[HSE06 with spin-orbit coupling where it matters, averaged at 300 K, over all directions] Mg3Be4Te7 in #5: mean hole mass in HSE06 = 0.59 mₑ
[r²SCAN] ordered PdGe0.5Si0.5(001) surface in #11: work function = 4.60 eV
[rev-vdW-DF2] Cs3Na2GeAs3 in #12: volume = 32.4 Å³/atom
[r2SCANh] Zn4Be12PoSe15 in Cm: volume = 18.9 Å³/atom
[r2SCANh] BiCu15MgZn8Ge7S32 in #1, NM calculation: volume = 19.1 Å³/atom
[r2SCAN+rVV10, against HSE06's band edges] HgMoTe2 in P63/mmc, interstitial H: defect's donor level, below the conduction-band bottom = 0.23 eV, defect's acceptor level, above the valence-band top = 1.35 eV, defect's deepest level, from the nearer band edge = 0.23 eV, formation energy of interstitial H⁺ at the valence-band top = 0.33 eV
[r²SCAN] Ti12O23 in #12: bulk modulus = 185 GPa
[r²SCAN] HfCoSi(112) surface in #62: work function = 4.19 eV